First-principles data

crystal & space group & case & method & remark & result \\
\hline
monoclinic HfO2 & P21/c & Nb on Hf's site next to interstitial N & HSE & Nb_Hf–N_i can rearrange into a lower defect & transition level above valence band (+4/+3) 1.30 eV; transition level below conduction band (+4/+3) 4.38 eV; transition level above valence band (+3/+2) 1.58 eV; transition level below conduction band (+3/+2) 4.10 eV; transition level above valence band (+2/0) 2.21 eV; transition level below conduction band (+2/0) 3.47 eV \\
InBF$_4$ (indium(I) tetrafluoroborate) & Pnma & (001) surface, top layer F, then F and In, from the bulk band edges & HSE & - & ionization energy 7.50 eV \\